LiCaBi [Pnma, no. 62], elements: metals | r²SCAN | minimum site-exchange energy of two unlike atoms: 1.13 eV
Ba3BiO [Pm-3m] | r2SCAN+rVV10 | bulk modulus B: 43 GPa
YAg2 [I4/mmm], (112) surface | r²SCAN | specific surface energy: 1.15 J/m2
Y2Pd6Sn [P-3m1] | r2SCAN+rVV10 | shear modulus: 21 GPa | Young's modulus E: 60 GPa